DFT results

Compound	Symmetry	System	Functional	Remark	Result
MoPt2S6	No. 12	at the lattice parameters of MoPt2Se6	PBEsol+DMFT	-	maximum dynamically screened moment of a d shell in the paramagnetic state 1.823 μB; max. instantaneous d moment 2.390 μB
BaLaFeSnO6	No. 7	-	PBEsol+DMFT	not the ground state	maximum dynamically screened moment of a d shell in the paramagnetic state 4.699 μB; max. instantaneous d moment 4.728 μB
HfMoNb	No. 129	-	PBEsol+DMFT	-	maximum dynamically screened moment of a d shell in the paramagnetic state 0.133 μB; max. instantaneous d moment 1.734 μB; effective mass enhancement 1.077
VReSe4	No. 8	at 2 gigapascals	PBEsol+DMFT	-	maximum dynamically screened moment of a d shell in the paramagnetic state 0.109 μB; max. instantaneous d moment 1.779 μB; effective mass enhancement 1.093